Simulation summary

At the r2SCAN+rVV10 level, ZrNiSe5 (space group P-1, triclinic) shows a volume of 22.9 Å^3/atom.
At the r2SCAN+rVV10 level, VO(PO4) (space group P4/n) shows a magnetization M of 0.00 μ_B/atom.